Computed values

According to r2SCAN+rVV10, a surface Ti atom (bonded to H and 8 Si, and to C and Co of the adsorbate; level with the adsorbate-free surface's top heavy atom) beside intact adsorbed CoCp2 on clean C54 TiSi2(001) surface (coverage 0.64 × 10¹⁴ cm⁻²) (remark: the thin slab distorts; the surface is metastable, as it has a lower form; partly dissociated, with a bond stretched by over 18%) has a bond length Ti-H of 2.07 Å, a shortest bond length Ti-Si of 2.55 Å, a longest bond length Ti-Si of 2.94 Å, a bond length Ti-C (to the adsorbate) of 2.45 Å and a bond length Ti-Co (to the adsorbate) of 2.54 Å.
According to HSE06 on r2SCAN+rVV10 geometries, antipolar orthorhombic (Pbca) ZrO2 with C on 12.5% of the cation sites (stress-free, one quasi-random Zr28C4O64 cell) (remark: not checked against measurements) has a computed band gap (counting any defect levels) of 4.74 eV.
According to ωB97M-V//ωB97X-D3(BJ), the unimolecular dissociation pathway Zn(OAc)2⁻ → OAc⁻ + Zn(OAc) in vacuum (remark: not checked against measurements) has a dissociation energy at 0 K of 1.71 eV.
At the ωB97M-V//ωB97X-D3(BJ) level, SnOBr⁻(g) → SnO⁻(g) + Br(g) (remark: not checked against measurements) shows a dissociation energy at 0 K of 3.97 eV.
At the RPBE//rev-vdW-DF2 level, the reaction 2 Ni(tmeda)Cl2(g) + 4 SiHCl3(g) → Ni2Si(s) + 2 tmeda(g) + 3 SiCl4(g) + 4 HCl(g) (tmeda: tetramethylethylenediamine) (remark: this method missed its lab check, putting depositions too far uphill) shows an electronic reaction energy of -0.60 eV, a reaction free energy with each gas at 1 bar (200 °C) of -2.89 eV, a reaction free energy with each gas at 1 bar (300 °C) of -3.31 eV and a reaction free energy with each gas at 1 bar (400 °C) of -3.73 eV.
At the PBEsol level, O on N's site in a stack of monoclinic HfO2(010) between TiN(001) electrodes (in the electrode's outer plane at interface 1, at a site bonded to 5 Ti, 9.4×10¹³ per cm²) (remark: one site in one model; not checked against measurements) shows a formation energy at the electrode's Fermi level (against O2 molecules and N2 molecules) of -2.08 eV.
At the CCSD(T)//ωB97X-D3(BJ) level, the gas-phase ion-pair formation e⁻ + 1-C4H8 → CH3CHCHCH2⁺ + H⁻ + e⁻ (parent molecule: 1-butene) (remark: not checked against measurements) shows a thermochemical threshold energy at 0 K of 10.30 eV.
At the r2SCAN+rVV10//rev-vdW-DF2 level, MoO2(C2H5)Cl* dissociation into MoO2Cl* and C2H5* on Mo(110) (remark: the same calculation in rev-vdW-DF2 missed its lab check; the barrier may be too low, as DFT didn't follow the whole path; an earlier saddle may be higher) shows an activation barrier from the adsorbed reactant of 0.41 eV.
As measured, NiAl (Pm-3m) has a formation enthalpy of -118 kJ/mol, or -0.609 eV/atom (ordered). At the PBEsol on rescaled r2SCAN geometries level, nickel monoaluminide in Pm-3m shows an energy of formation of -0.68 eV per atom.
At the DLPNO-CCSD(T)/CBS//B3LYP-D4 plus ωB97M-V/SMD solvation level, hydrolytic Si–Cl scission in SiCl3-Cl by H3O⁺ under acidic aqueous conditions (3 additional explicit water molecules, 1 M etchant, associative mechanism) (remark: this method missed its lab check; probably too high, as the hydronium must stay beside the bond) shows a Gibbs energy of the reactant complex relative to the separated reactants (25 °C) of 54.0 kJ/mol, a Gibbs energy of the first transition state relative to the separated reactants (Si-O forms, 25 °C) of 87.9 kJ/mol, a Gibbs energy of the intermediate relative to the separated reactants (adduct, 25 °C) of 72.0 kJ/mol, a Gibbs energy of the second transition state relative to the separated reactants (Si-Cl breaks and 2 H transfers, 25 °C) of 90.3 kJ/mol and a Gibbs energy of the product complex relative to the separated reactants (25 °C) of 33.1 kJ/mol.
According to r2SCAN+rVV10, a Ta atom (in C8H24N4Ta; bonded to 4 N, and to Rh of the surface) of reacted Ta(NMe2)5 (split into C8H24N4Ta (on Rh) and C2H6N (on Rh)) on clean Rh(111) surface (coverage 1.01 × 10¹⁴ cm⁻²) (remark: other products may be lower) has a shortest bond length Ta-N of 2.04 Å, a longest bond length Ta-N of 2.34 Å, a bond length Ta-Rh (to the surface) of 2.47 Å and a height above the adsorbate-free surface's top heavy atom of 2.4 Å.
According to transition-state theory on rev-vdW-DF2//r2SCAN+rVV10, the reaction N-H* + MoCl5 → N-MoCl4* + HCl at a full inhibitor layer of acetylacetone (enol) (bound by Hacac + NH2* → C5H7O2* + NH3; 3.4 per nm²), less one molecule per cell, on NH2/NH-terminated amorphous Si3N4 (4.3 NH2/nm², 4.3 NH/nm²) (1.16 nm² supercell, gas pressure 10 Pa) (remark: not checked against measurements; from a constrained structure, not a true saddle; its edge-sharing tetrahedra may be unusually reactive; one patch of a glass that a learned potential made; the slab has a lower form; the true top may be higher; with estimated vibrations) has a log10 of the net rate per site in s⁻¹, ignoring competing reactions (250 °C) of -6.5, a log10 of the net rate per site in s⁻¹, ignoring competing reactions (400 °C) of -5.5 and a log10 of the net rate per site in s⁻¹, ignoring competing reactions (550 °C) of -4.9.
According to r2SCAN ΔSCF, an O atom (neighbours Zn at 1.91 Å (which has 3 O), Ga at 1.93 Å (4 O), Zn at 2.12 Å (4 O), In at 2.26 Å (5 O); 2.48 Å from the defect) at an O vacancy (charge +2; the missing O was bonded to 2 In and 1 Zn; nearest metals In at 2.2 Å, In at 2.4 Å, Zn at 2.6 Å, Zn at 3.7 Å and Zn at 3.7 Å) in InGaZnO4 (amorphous, low density, 5.53 g/cm³) (remark: not checked against measurements; a learned potential made the glass; without the cell's charged background, about 0.2 eV higher per unit of positive charge) has a core-level O 1s binding-energy shift (relative to its element's mean in the defect-free film) of 0.68 eV.
At the r2SCAN + T-matrix and Boltzmann transport level, the point defect F_As in zinc-blende boron monoarsenide (neutral, F relaxed off-center, defect concentration 1 × 10²⁰ cm⁻³, 300 K, RTA) (remark: this method missed its lab check) shows a phonon frequency (below which 50% of the heat is carried) of 1.8 THz and a phonon mean free path (below which 50% of the heat is carried) of 590 nm.
According to r2SCAN+rVV10//rev-vdW-DF2, solid Cu(C7H11N2)(C5H12Si) (C7H11N2 has SMILES CC([NH-])=CC1=NCCC1, C5H12Si has SMILES C=C[Si](C)(C)C) (molecular crystal, space group P21/c, 4 formula units per primitive cell) (remark: the same calculation in rev-vdW-DF2 missed its lab check on differences between like compounds; melting and decomposition are ignored) has a log10 of the vapor pressure in Pa (25 °C) of -2.0, a log10 of the vapor pressure in Pa (50 °C) of -0.5, a log10 of the vapor pressure in Pa (100 °C) of 1.9, a log10 of the vapor pressure in Pa (150 °C) of 3.7 and a sublimation temperature at a vapor pressure of 1 Torr of 378 K.
At the r2SCAN+rVV10 level, an unsupported (111) nanosheet comprising 5 cationic layers of orthorhombic Pca21-HfO2 (1×2 slab, polar c axis, 1 added F⁻ at the positive face and as many F on O sites at the negative face per 90 Å² cell) (remark: not checked against measurements) shows an energy of the crystal that it was cut from relative to the bulk monoclinic (P21/c) phase of 44.8 meV per cation, a vacuum level at the polarization's positive face minus that at its negative face of -0.71 eV and a change in ionisation energy from the bare film (from the bulk band edge, mean of both faces) of 0.17 eV.
At the RPBE//r2SCAN+rVV10 level, the reaction Hf* + THF(g) → Hf(THF)* at a top Hf atom (originally bonded to 6 F) on HfF4(100) (A = 1.52 nm² per surface cell) (remark: not checked against measurements) shows a reaction energy of the ligand's uptake of -0.34 eV.
According to ωB97M-V//r2SCAN+rVV10, the reaction Hf(CF3COO)2* + CF3COOH(g) → Hf(CF3COO)3* + H* (on O) at a top Hf atom (originally bonded to 6 O) on bare monoclinic HfO2(-111) (1.31 nm² cell) (remark: not checked against measurements; a state may be metastable) has a reaction energy of the ligand's uptake of -2.46 eV.
At the r2SCAN+rVV10 level, wurtzite-type GaN with lutetium substituted on 16.7% of the cation sites (film orientation (0001), -2% biaxial strain, Ga40Lu8N48 simulation cell, one quasi-random structure) shows a volume per cation site of 23.54 Å³, a c/a ratio of 1.659, a mean internal parameter u of 0.3742 and a mean in-plane stress (positive if tensile) of -7.4 GPa.
According to transition-state theory on r2SCAN+rVV10, the reaction Ge-H* + SiH4 → Ge-SiH3* + H2 on hydrogen-passivated Si0.5Ge0.5(100)-(2×1) surface with a single H on every dimer atom (1.22 nm² supercell, gas pressure 10 Pa) (remark: this method missed its lab check on sticking probabilities; one random arrangement of the alloy) has a log10 of the net rate per site in s⁻¹, ignoring competing reactions (150 °C) of -20.2, a log10 of the net rate per site in s⁻¹, ignoring competing reactions (250 °C) of -15.9, a log10 of the net rate per site in s⁻¹, ignoring competing reactions (350 °C) of -12.9 and a log10 of the net rate per site in s⁻¹, ignoring competing reactions (450 °C) of -10.7.
At the ωB97X-D3(BJ) level, gaseous ZrCl3(Me-amd)⁻ (doublet, anion of: trichloro(N,N'-dimethylacetamidinato)zirconium) shows a zero-point energy of 3.662 eV.
According to ωB97M-V//ωB97X-D3(BJ), the gas-phase dissociative ionization e⁻ + GeMe2Cl → GeMe2⁺ + Cl + 2 e⁻ (remark: not checked against measurements) has a thermochemical threshold energy at 0 K of 10.94 eV.
At the r²SCAN level, an O atom (bonded to 3 In; 3.19 Å from the defect) at an O vacancy (charge 0; the missing O was bonded to 4 In; nearest metals In at 1.8 Å, In at 2.0 Å, In at 2.6 Å, In at 3.0 Å and In at 3.7 Å) in amorphous In2O3 (remark: not checked against measurements; a learned potential made the glass; it may ionize in a larger cell; with the core hole its sign may differ) shows an initial-state O 1s binding-energy shift (relative to its element's mean in the defect-free film) of 0.02 eV and an initial-state O 1s binding-energy shift (relative to the same atom without the defect) of -0.11 eV.
At the TASK level, V_O–H complex near the a-Al2O3/a-InGaZn4O7 interface (at a depth of 2.2 Å in amorphous InGaZn4O7 from interface 1) (remark: one site in one model; shallow levels aren't counted; the passivant doesn't stay bonded at the defect; includes a wider rearrangement of the stack; its depth differs with its charge) shows a stable charge with the Fermi level at the VBM of amorphous InGaZn4O7 of 3 e and a stable charge with the Fermi level at the CBM of amorphous InGaZn4O7 of 1 e.